Task: estimate the r2SCAN result for Mn substituting for Ni (MnNi) in Ni$_2$Zn$_3$Ge (Fd$\bar{3}$m) (1/8 substitution).
Answer: lattice constant a 10.82 Å, mean distance from the doped site to its 12 nearest neighbours 2.616 Å and change in volume per atom 1.829 %